{"compound": "trigonal Hf₂Zr₃N₄", "space_group": "P-3m1, No. 164", "method": "r2SCAN", "particle elongation (Gibbs–Wulff construction)": 1.03, "ECS flatness": 1, "area fraction of the dominant facet family in the Wulff shape [%]": 91, "Wulff-averaged surface energy [J/m2]": 1.673, "energy of formation of a 5 nm nanocrystal [eV atom⁻¹]": -1.551, "particle sphericity from the Wulff construction": 0.83}
{"compound": "CoSn8", "space_group": "P-62m", "method": "r2SCAN+rVV10", "particle elongation (Gibbs–Wulff construction)": 1.44, "ECS flatness": 1, "area fraction of the dominant facet family in the Wulff shape [%]": 48, "Wulff-averaged surface energy [J/m2]": 0.50, "energy of formation of a 5 nm nanocrystal [eV atom⁻¹]": 0.228, "particle sphericity from the Wulff construction": 0.93}
{"compound": "tetragonal Ag₃Hg₂In₃Te₈", "space_group": "P-4, No. 81", "method": "r2SCAN+rVV10", "particle elongation (Gibbs–Wulff construction)": 1, "ECS flatness": 1.441, "area fraction of the dominant facet family in the Wulff shape [%]": 37, "Wulff-averaged surface energy [J/m2]": 0.33, "energy of formation of a 5 nm nanocrystal [eV atom⁻¹]": -0.188, "particle sphericity from the Wulff construction": 0.87}
{"compound": "monoclinic K₂Mn₂C₁₂O₁₂·2H₂O", "space_group": "P2₁/c, No. 14", "method": "r2SCAN", "particle elongation (Gibbs–Wulff construction)": 1.43, "ECS flatness": 1.258, "area fraction of the dominant facet family in the Wulff shape [%]": 35, "Wulff-averaged surface energy [J/m2]": 0.37, "energy of formation of a 5 nm nanocrystal [eV atom⁻¹]": -1.080, "particle sphericity from the Wulff construction": 0.86}
{"compound": "CaZn2Sb2", "space_group": "P-3m1", "method": "r2SCAN", "particle elongation (Gibbs–Wulff construction)": 1, "ECS flatness": 1.13, "area fraction of the dominant facet family in the Wulff shape [%]": 80, "Wulff-averaged surface energy [J/m2]": 0.34, "energy of formation of a 5 nm nanocrystal [eV atom⁻¹]": -0.489, "particle sphericity from the Wulff construction": 0.84}
{"compound": "trigonal Ba₃CdTa₂O₉", "space_group": "P-3m1, No. 164", "method": "r2SCAN", "particle elongation (Gibbs–Wulff construction)": 1, "ECS flatness": 1.16, "area fraction of the dominant facet family in the Wulff shape [%]": 48, "Wulff-averaged surface energy [J/m2]": 1.02, "energy of formation of a 5 nm nanocrystal [eV atom⁻¹]": -2.945, "particle sphericity from the Wulff construction": 0.95}
{"compound": "Hf5Si3", "space_group": "P63/mcm", "method": "r2SCAN", "particle elongation (Gibbs–Wulff construction)": 1, "ECS flatness": 1.14, "area fraction of the dominant facet family in the Wulff shape [%]": 33.3, "Wulff-averaged surface energy [J/m2]": 2.12, "energy of formation of a 5 nm nanocrystal [eV atom⁻¹]": -0.484, "particle sphericity from the Wulff construction": 0.96}
{"compound": "Er2C2Se", "space_group": "C2/c", "method": "r2SCAN", "particle elongation (Gibbs–Wulff construction)": 1.01, "ECS flatness": 1.019, "area fraction of the dominant facet family in the Wulff shape [%]": 65, "Wulff-averaged surface energy [J/m2]": 0.77, "energy of formation of a 5 nm nanocrystal [eV atom⁻¹]": -0.990, "particle sphericity from the Wulff construction": 0.82}
{"compound": "monoclinic Dy₂O₃", "space_group": "C2/m, No. 12", "method": "r2SCAN", "particle elongation (Gibbs–Wulff construction)": 1.03, "ECS flatness": 1.26, "area fraction of the dominant facet family in the Wulff shape [%]": 26, "Wulff-averaged surface energy [J/m2]": 1.12, "energy of formation of a 5 nm nanocrystal [eV atom⁻¹]": -3.748, "particle sphericity from the Wulff construction": 0.884}
{"compound": "orthorhombic Sm₂AlGe₃", "space_group": "Pnma, No. 62", "method": "r2SCAN", "particle elongation (Gibbs–Wulff construction)": 1.11, "ECS flatness": 1.18, "area fraction of the dominant facet family in the Wulff shape [%]": 20, "Wulff-averaged surface energy [J/m2]": 0.92, "energy of formation of a 5 nm nanocrystal [eV atom⁻¹]": -0.588, "particle sphericity from the Wulff construction": 0.95}
{"compound": "AlB2-type YB₂", "method": "r2SCAN", "particle elongation (Gibbs–Wulff construction)": 1.17, "ECS flatness": 1, "Wulff-averaged surface energy [J/m2]": 1.84, "energy of formation of a 5 nm nanocrystal [eV atom⁻¹]": -0.450, "particle sphericity from the Wulff construction": 0.93}
{"compound": "cubic Ni₂AlO₄", "space_group": "Fd-3m, No. 227", "method": "r2SCAN", "particle elongation (Gibbs–Wulff construction)": 1, "ECS flatness": 1, "Wulff-averaged surface energy [J/m2]": 1.323, "energy of formation of a 5 nm nanocrystal [eV atom⁻¹]": -1.753}
{"compound": "tetragonal Ba₄Zn", "space_group": "I4/mmm, No. 139", "method": "r2SCAN+rVV10", "particle elongation (Gibbs–Wulff construction)": 1, "ECS flatness": 1.141, "area fraction of the dominant facet family in the Wulff shape [%]": 36, "Wulff-averaged surface energy [J/m2]": 0.41, "energy of formation of a 5 nm nanocrystal [eV atom⁻¹]": 0.091, "particle sphericity from the Wulff construction": 0.93}
{"compound": "K2SO4", "space_group": "Pnma", "method": "r2SCAN", "particle elongation (Gibbs–Wulff construction)": 1.01, "ECS flatness": 1.11, "area fraction of the dominant facet family in the Wulff shape [%]": 22, "Wulff-averaged surface energy [J/m2]": 0.35, "energy of formation of a 5 nm nanocrystal [eV atom⁻¹]": -2.004, "particle sphericity from the Wulff construction": 0.943}
{"compound": "ilmenite-type ZnGeO3", "space_group": "R-3", "method": "r2SCAN", "particle elongation (Gibbs–Wulff construction)": 1, "ECS flatness": 1.94, "area fraction of the dominant facet family in the Wulff shape [%]": 35, "Wulff-averaged surface energy [J/m2]": 0.99, "energy of formation of a 5 nm nanocrystal [eV atom⁻¹]": -1.672, "particle sphericity from the Wulff construction": 0.86}
{"compound": "hexagonal CaNi₂Zn₃", "space_group": "P6/mmm, No. 191", "method": "r2SCAN+rVV10", "particle elongation (Gibbs–Wulff construction)": 1.09, "ECS flatness": 1, "area fraction of the dominant facet family in the Wulff shape [%]": 31, "Wulff-averaged surface energy [J/m2]": 1.552, "energy of formation of a 5 nm nanocrystal [eV atom⁻¹]": -0.119, "particle sphericity from the Wulff construction": 0.97}